Simulation summary

Formula	System	Method	Remark	Result
O vacancy in the near-interface region of amorphous SiO2 on a single MoS2 layer	at a depth of 4.1 Å in amorphous SiO2 from interface 1, 2-fold coordinated by Si	r²SCAN+rVV10	one site in one model; a metastable level in HSE06; includes a wider rearrangement of the stack; the same calculation in HSE06 missed its lab check	transition level above valence band of monolayer MoS2 (+2/+1) 0.61 eV
near-interface V_Mo in a-HfO2/1L MoS2	interface 2, 3.1 Å into the single-layer MoS2, bonded to 6 S	r²SCAN+rVV10	one site in one model; the carrier is trapped on other atoms nearby; not converged with the cell's size; the same calculation in HSE06 missed its lab check	transition level above valence band of monolayer MoS2 (+1/-1) 0.75 eV; transition level above valence band of monolayer MoS2 (-1/-2) 1.19 eV; transition level above valence band of monolayer MoS2 (-2/-3) 1.64 eV
Mo substituting for Al near the interface of amorphous Al2O3 on single-layer MoS2	at a depth of 2.3 Å in amorphous Al2O3 from interface 1, 4-fold coordinated by O	HSE06+D3(BJ)	one site in one model; includes a wider rearrangement of the stack; not converged with the cell's size; this method missed its lab check	transition level above valence band of monolayer MoS2 (+3/+2) 0.52 eV; transition level below conduction band of monolayer MoS2 (+3/+2) 1.60 eV; transition level above valence band of amorphous Al2O3 (+3/+2) 1.16 eV; transition level below conduction band of amorphous Al2O3 (+3/+2) 4.27 eV; transition level above valence band of monolayer MoS2 (+2/+1) 1.00 eV; transition level below conduction band of monolayer MoS2 (+2/+1) 1.12 eV